DFT results

Task: estimate the r2SCAN result for CeEuCo4Si4 (P4/mmm).
Answer: volume-normalised absorption cross-section of a small spherical particle in water over 400–700 nm 20 μm²/μm³ and volume-normalised absorption cross-section of a small spherical particle in water over 700–1350 nm 7.3 μm²/μm³

Q: What does r2SCAN give for Ta3WB4 (Pm)?
A: The volume-normalised absorption cross-section of a small spherical particle in water over 400–700 nm is 14 μm²/μm³ and the volume-normalised absorption cross-section of a small spherical particle in water over 700–1350 nm is 5.3 μm²/μm³.

Q: What does r2SCAN give for Sr2Pd6P (C2/m)?
A: The volume-normalised absorption cross-section of a small spherical particle in water over 400–700 nm is 20 μm²/μm³ and the volume-normalised absorption cross-section of a small spherical particle in water over 700–1350 nm is 7.4 μm²/μm³.

Task: estimate the r2SCAN result for Ca3Pt3CuAs4 (Pmmm).
Answer: volume-normalised absorption cross-section of a small spherical particle in water over 400–700 nm 16 μm²/μm³ and volume-normalised absorption cross-section of a small spherical particle in water over 700–1350 nm 9.5 μm²/μm³

Task: estimate the r2SCAN result for Ir5Al (Cmmm).
Answer: volume-normalised absorption cross-section of a small spherical particle in water over 400–700 nm 8.8 μm²/μm³ and volume-normalised absorption cross-section of a small spherical particle in water over 700–1350 nm 2.7 μm²/μm³

Task: estimate the r2SCAN result for Sc4Ru2CuGa (R-3m).
Answer: volume-normalised absorption cross-section of a small spherical particle in water over 400–700 nm 16 μm²/μm³ and volume-normalised absorption cross-section of a small spherical particle in water over 700–1350 nm 8.4 μm²/μm³

Task: estimate the r2SCAN result for HfZrMnRh (F-43m).
Answer: volume-normalised absorption cross-section of a small spherical particle in water over 400–700 nm 11 μm²/μm³ and volume-normalised absorption cross-section of a small spherical particle in water over 700–1350 nm 4.3 μm²/μm³

Q: What does r2SCAN give for YFeRuP2 (I-4m2)?
A: The volume-normalised absorption cross-section of a small spherical particle in water over 400–700 nm is 15 μm²/μm³ and the volume-normalised absorption cross-section of a small spherical particle in water over 700–1350 nm is 6.4 μm²/μm³.

Task: estimate the r2SCAN result for Rh4AuZnGa2 (P4/mmm).
Answer: volume-normalised absorption cross-section of a small spherical particle in water over 400–700 nm 17 μm²/μm³ and volume-normalised absorption cross-section of a small spherical particle in water over 700–1350 nm 6.1 μm²/μm³

Task: estimate the r2SCAN result for La4Au2In5 (P2/m).
Answer: volume-normalised absorption cross-section of a small spherical particle in water over 400–700 nm 20 μm²/μm³ and volume-normalised absorption cross-section of a small spherical particle in water over 700–1350 nm 5.4 μm²/μm³

Q: What does r2SCAN give for ReTc (P-6m2)?
A: The volume-normalised absorption cross-section of a small spherical particle in water over 400–700 nm is 8.3 μm²/μm³ and the volume-normalised absorption cross-section of a small spherical particle in water over 700–1350 nm is 3.7 μm²/μm³.

Q: What does r2SCAN give for Y2Fe2Al (P4/mbm)?
A: The volume-normalised absorption cross-section of a small spherical particle in water over 400–700 nm is 17 μm²/μm³ and the volume-normalised absorption cross-section of a small spherical particle in water over 700–1350 nm is 5.9 μm²/μm³.

Task: estimate the r2SCAN result for TaNb5W6 (Immm).
Answer: volume-normalised absorption cross-section of a small spherical particle in water over 400–700 nm 13 μm²/μm³ and volume-normalised absorption cross-section of a small spherical particle in water over 700–1350 nm 4.2 μm²/μm³

Q: What does r2SCAN give for MnFe4Ru (F-43m)?
A: The volume-normalised absorption cross-section of a small spherical particle in water over 400–700 nm is 10 μm²/μm³ and the volume-normalised absorption cross-section of a small spherical particle in water over 700–1350 nm is 4.0 μm²/μm³.

Q: What does r2SCAN give for CaPd3 (Pm-3m)?
A: The volume-normalised absorption cross-section of a small spherical particle in water over 400–700 nm is 18 μm²/μm³ and the volume-normalised absorption cross-section of a small spherical particle in water over 700–1350 nm is 5.2 μm²/μm³.

Q: What does r2SCAN give for SrSnSe2F (P4/nmm)?
A: The volume-normalised absorption cross-section of a small spherical particle in water over 400–700 nm is 14 μm²/μm³ and the volume-normalised absorption cross-section of a small spherical particle in water over 700–1350 nm is 16 μm²/μm³.